Calculated properties

When the formation of [SnCl2(OH)]⁻ from aqueous [SnCl2(H2O)2] with release of H2O and H⁺ is calculated with LC-ωPBE-D3(BJ)/SMD//B3LYP-D4 with no outer waters and a literature proton hydration energy (remark: the same calculation in ωB97M-V/SMD missed its lab check; the method's mean absolute error on like measurements is 4.1 log units), the pK_a at 25 °C is 3.9.
We ran r2SCAN-D4/SMD//B3LYP-D4 with 12 explicit outer waters on the deprotonation of aqueous [Ru(C2H8N2)(H2O)4]³⁺ to give [Ru(C2H8N2)(OH)(H2O)3]²⁺ and H⁺ (ligand, in any protonation state: ethylenediamine) (remark: the same calculation in ωB97M-V/SMD missed its lab check; the method's mean absolute error on like measurements is 2.6 log units) and found that its pK_a at 25 °C is -0.7.
When the aqueous equilibrium [Zr(C2H3O2)(OH)3(H2O)2] ⇌ [Zr(C2H3O2)(OH)4(H2O)]⁻ + H⁺ (ligand, in any protonation state: acetate) is calculated with DLPNO-CCSD(T)/CBS//B3LYP-D4 plus ωB97M-V/SMD solvation with no outer waters and a literature proton hydration energy (remark: the same calculation in ωB97M-V/SMD missed its lab check; the method's mean absolute error on like measurements is 4.4 log units), the pK_a at 25 °C is 8.4.
When the aqueous equilibrium [Zn(OH)3(H2O)]⁻ ⇌ [Zn(OH)4]²⁻ + H⁺ is calculated with r2SCAN-D4/SMD//B3LYP-D4 with 12 explicit outer waters (remark: the same calculation in ωB97M-V/SMD missed its lab check; the method's mean absolute error on like measurements is 2.6 log units), the pK_a at 25 °C is 10.0.
When the reaction [VOF4(H2O)]⁻(aq) ⇌ [VOF4(OH)]²⁻(aq) + H⁺(aq) is calculated with ωB97M-V/SMD//B3LYP-D4 with 12 explicit outer waters plus a DLPNO-CCSD(T) correction found without them (remark: the same calculation in ωB97M-V/SMD missed its lab check; the method's mean absolute error on like measurements is 1.9 log units; a large T1 diagnostic), the pK_a at 25 °C is 7.4.
When [ZrF(OH)3(H2O)2] = [ZrF(OH)4(H2O)]⁻ + H⁺ in aqueous solution is calculated with DLPNO-CCSD(T)/CBS//B3LYP-D4 plus ωB97M-V/SMD solvation with no outer waters and a literature proton hydration energy (remark: the same calculation in ωB97M-V/SMD missed its lab check; the method's mean absolute error on like measurements is 4.4 log units), the pK_a at 25 °C is 9.5.
When the loss of H⁺ from [Mo(OH)2(H2O)4]⁺ to give [Mo(OH)3(H2O)3] in water is calculated with r2SCAN-D4/SMD//B3LYP-D4 with no outer waters and a literature proton hydration energy (remark: the same calculation in ωB97M-V/SMD missed its lab check; the method's mean absolute error on like measurements is 4.0 log units), the pK_a at 25 °C is 8.7.
We ran ωB97M-V/SMD//B3LYP-D4 with 12 explicit outer waters plus a DLPNO-CCSD(T) correction found without them on the dissociation of C3H4N2 into H⁺ and C3H3N2⁻ in aqueous solution (ligand, in any protonation state: imidazole) (remark: the method's mean absolute error on like measurements is 1.0 log units) and found that its pK_a at 25 °C is 15.3.
When the reaction [W(OH)2(H2O)4]²⁺ ⇌ [W(OH)3(H2O)3]⁺ + H⁺ in aqueous solution is calculated with PBE0-D3(BJ)/SMD//B3LYP-D4 with 12 explicit outer waters (remark: the same calculation in ωB97M-V/SMD missed its lab check; the method's mean absolute error on like measurements is 2.2 log units), the pK_a at 25 °C is 2.7.
We ran LC-ωPBE-D3(BJ)/SMD//B3LYP-D4 with no outer waters and a literature proton hydration energy on the deprotonation of aqueous [Ir(H2O)6]³⁺ to give [Ir(OH)(H2O)5]²⁺ and H⁺ (remark: the same calculation in ωB97M-V/SMD missed its lab check; the method's mean absolute error on like measurements is 4.1 log units) and found that its pK_a at 25 °C is -0.6.
We ran ωB97M-V/SMD//B3LYP-D4 with 12 explicit outer waters plus a DLPNO-CCSD(T) correction found without them on the aqueous equilibrium [NbF5(OH)]⁻ ⇌ [NbOF5]²⁻ + H⁺ (remark: the same calculation in ωB97M-V/SMD missed its lab check; the method's mean absolute error on like measurements is 1.9 log units) and found that its pK_a at 25 °C is -2.7.
We ran ωB97M-V/SMD//B3LYP-D4 with no outer waters and a literature proton hydration energy on the loss of H⁺ from [Ti(OH)3(H2O)3]⁺ to give [Ti(OH)4(H2O)2] in water (remark: this method missed its lab check; the method's mean absolute error on like measurements is 4.1 log units) and found that its pK_a at 25 °C is 2.5 and its Δ_rG⦵(25 °C) is 14.4 kJ mol⁻¹.